Computed values

HISS run on Ru2W [#2] finished: lowest optical phonon frequency at Γ (imaginary shown as negative) = 51.08 cm^-1
r2SCAN+rVV10 run on Ge2InSbSe5 [#160] finished: isotropic Poisson ratio (VRH) = 0.297
DFT (r2SCAN) run on cinnabar mercury telluride, +2.4% shear strain between [11-20] and [0001] finished: E(ε) − E(0) = 0.885 meV/atom, shearing stress = 0.357 GPa
rev-vdW-DF2 run on CaLaRu2Sn2 [#99] (remark: without LO-TO splitting) finished: highest-frequency Γ mode without LO–TO splitting = 204 cm^-1
hybrid DFT (HSE06) run on Cl2Cs2I2Mg [#139] finished: E_form = -1.82 eV/atom
PET-MAD-S 1.6 (machine-learned potential) run on V5Pd [Cmmm] finished: lowest optical phonon frequency at Γ (imaginary shown as negative) = 136.3 cm^-1
hybrid DFT (HSE06) run on MnPtO4 [P-1] finished: calculated energy gap = 2.14 eV
DFT (r2SCAN) run on Br5Fr4IK2 [#8] finished: effective mass of electrons = 0.36 m_0
DFT (r2SCAN) run on Cs4Sn3PbSb4 [P3m1], -1.6% biaxial strain in the (10-10) plane finished: lowest optical phonon frequency at Γ (imaginary shown as negative) = 31.64 cm^-1
hybrid DFT (HSE06) run on NaLaTe2 [R-3m] finished: effective mass of electrons = 0.45 m_0
DFT (r2SCAN) run on Heusler AlPd2Zr, +3% biaxial strain in the (001) plane (remark: without LO-TO splitting) finished: highest-frequency Γ mode without LO–TO splitting = 268 cm^-1
DFT (PBEsol) run on Hf2N6TiZr3 [#189] finished: intrinsic resistivity at 300 K = 18.0 μΩ-cm